pristine Cu(111), reaction CoCp2 → C10H9Co* + H* (by C-H scission; CoCp2 = bis(cyclopentadienyl)cobalt) at a full inhibitor layer of butanethiol (bound by BuSH → C4H9S* + ½ H2; 6.1 per nm²), less one molecule per cell,, 1.48 nm² supercell
functional: r2SCAN+rVV10
Bader partial charge on the reacting Cu atom in the transition-state structure: 0.17 e
Bader partial charge on the reacting C atom in the transition-state structure: -0.26 e
Bader partial charge on the reacting H atom in the transition-state structure: -0.04 e